Calculated properties

cobalt nickel arsenide (CoNi3As2) (space group Ibam, no. 72) was studied in r²SCAN, where its number of electrons in occupied 4p states per As atom equals 3.8 and its mean energy of the filled arsenic 4p states measured from the Fermi level equals -5.41 eV.

Within r²SCAN+rVV10, Sr4N2Cl5 (space group Immm, no. 71) is found to have a number of electrons in occupied 2p states per N atom of 4.0, a N 2p-band center vs. VBM (occupied states) of -4.32 eV, a number of electrons in occupied 3p states per Cl atom of 5.7 and a Cl 3p-band center vs. VBM (occupied states) of -5.03 eV.

Within r²SCAN+U+rVV10, rubidium bismuth manganese iodide (RbBiMnI6) (space group P312, no. 149) is found to have a number of electrons in occupied 4p states per Rb atom of 6.0, a Rb 4p-band center vs. VBM (occupied states) of -9.91 eV, a number of electrons in occupied 6s states per Bi atom of 2.0, a Bi 6s-band center vs. VBM (occupied states) of -10.01 eV, a number of electrons in occupied 6p states per Bi atom of 2.3 and a number of electrons in occupied 3d states per Mn atom of 5.3.

Within r²SCAN, YCo2AsN (space group Cmcm, no. 63) is found to have a number of electrons in occupied 4d states per Y atom of 1.8, a mean energy of the filled yttrium 4d states measured from the Fermi level of -3.37 eV, a number of electrons in occupied 3d states per Co atom of 7.8, a mean energy of the filled cobalt 3d states measured from the Fermi level of -2.32 eV, a number of electrons in occupied 4s states per As atom of 1.5 and a mean energy of the filled arsenic 4s states measured from the Fermi level of -12.71 eV.

Ba2Cu(BO3)2 (space group C2/m, no. 12) was studied in r²SCAN+U, where its number of electrons in occupied 5p states per Ba atom equals 5.9, its Ba 5p-band center vs. VBM (occupied states) equals -10.72 eV, its number of electrons in occupied 3d states per Cu atom equals 9.2, its Cu 3d-band center vs. VBM (occupied states) equals -3.65 eV, its number of electrons in occupied 2p states per B atom equals 1.0 and its B 2p-band center vs. VBM (occupied states) equals -4.31 eV.

Within r²SCAN+U, lead iron neptunium oxide (PbFeNpO6) (space group P-31c, no. 163) is found to have a number of electrons in occupied 6s states per Pb atom of 1.9, a Pb 6s-band center vs. VBM (occupied states) of -5.44 eV, a number of electrons in occupied 6p states per Pb atom of 0.7, a Pb 6p-band center vs. VBM (occupied states) of -3.57 eV, a number of electrons in occupied 3d states per Fe atom of 5.6 and a Fe 3d-band center vs. VBM (occupied states) of -5.93 eV.

Within r²SCAN, Y5AgAl2 intermetallic (space group I4/mcm, no. 140) is found to have a number of electrons in occupied 4d states per Y atom of 2.0, a mean energy of the filled yttrium 4d states measured from the Fermi level of -1.34 eV, a number of electrons in occupied 4d states per Ag atom of 9.7, a mean energy of the filled silver 4d states measured from the Fermi level of -4.99 eV, a number of electrons in occupied 3p states per Al atom of 2.5 and a mean energy of the filled aluminum 3p states measured from the Fermi level of -1.71 eV.

Within r²SCAN, Hf5Zn intermetallic (space group P4/mmm, no. 123) is found to have a number of electrons in occupied 5d states per Hf atom of 3.1, a mean energy of the filled hafnium 5d states measured from the Fermi level of -1.63 eV, a number of electrons in occupied 3d states per Zn atom of 9.9 and a mean energy of the filled zinc 3d states measured from the Fermi level of -7.42 eV.

Within r²SCAN, LaMg2Ga intermetallic (space group Cmcm, no. 63) is found to have a number of electrons in occupied 4p states per Ga atom of 3.3 and a mean energy of the filled gallium 4p states measured from the Fermi level of -1.95 eV.

Sc2MgAu2Zn2Al (space group P-4m2, no. 115) was studied in r²SCAN, where its number of electrons in occupied 3d states per Sc atom equals 2.3, its mean energy of the filled scandium 3d states measured from the Fermi level equals -2.19 eV, its number of electrons in occupied 5d states per Au atom equals 9.6, its mean energy of the filled gold 5d states measured from the Fermi level equals -5.42 eV, its number of electrons in occupied 3d states per Zn atom equals 10 and its mean energy of the filled zinc 3d states measured from the Fermi level equals -7.73 eV.

Zr3Ir2CuGa2Al (space group Amm2, no. 38) was studied in r²SCAN, where its number of electrons in occupied 4d states per Zr atom equals 3.0, its mean energy of the filled zirconium 4d states measured from the Fermi level equals -2.89 eV, its number of electrons in occupied 5d states per Ir atom equals 8.0, its mean energy of the filled iridium 5d states measured from the Fermi level equals -3.28 eV, its number of electrons in occupied 3d states per Cu atom equals 9.6 and its mean energy of the filled copper 3d states measured from the Fermi level equals -4.02 eV.

Rb3Pa2Se5Cl2 (space group I4/mmm, no. 139) was studied in r²SCAN+rVV10, where its number of electrons in occupied 4p states per Rb atom equals 6.0, its mean energy of the filled rubidium 4p states measured from the Fermi level equals -11.92 eV, its number of electrons in occupied 6d states per Pa atom equals 2.7, its number of electrons in occupied 5f states per Pa atom equals 1.7, its mean energy of the filled protactinium 5f states measured from the Fermi level equals -2.01 eV and its number of electrons in occupied 4p states per Se atom equals 4.5.